Calculated properties

When a free-standing (100) film of 6 cation layers cut from cubic (fluorite, Fm-3m) CeO2 (with 4 H2O taken up on each face per 29 Å² cell) is calculated with LDA on r2SCAN+rVV10 geometries (remark: not checked against measurements), the energy relative to the bulk cubic (fluorite, Fm-3m) phase and free H2O at 0 K is -432.3 meV per cation.